First-principles data

amorphous InGaZnO4, Ga atom (bonded to 4 O; 3.01 Å from the defect) at interstitial H (charge -1; as H on metal; nearest metals Zn at 1.7 Å, Zn at 1.8 Å, Ga at 3.0 Å, Ga at 3.0 Å and Zn at 3.2 Å) by r2SCAN (remark: such values missed their lab check; a learned potential made the glass; usually not the lowest form at this charge) => ⁷¹Ga C_Q -22.9 MHz, asymmetry parameter of the nuclear quadrupole interaction 0.78
amorphous SiO2 with 4.1 OH per nm², reaction Ru(tmm)(CO)3 → Ru(tmm)(CO)2* + CO (Ru(tmm)(CO)3 = tricarbonyl(trimethylenemethane)ruthenium) at a full inhibitor layer of acetic acid (bound by AcOH + OH* → C2H3O2* + H2O; 3.4 per nm²), less one molecule per cell,, 1.45 nm² cell by r2SCAN+rVV10 (remark: one patch of a glass that a learned potential made; the slab has a lower form) => r‡(Ru–O) for the reacting atoms 3.43 Å, r‡(Ru–C) for the reacting atoms 2.95 Å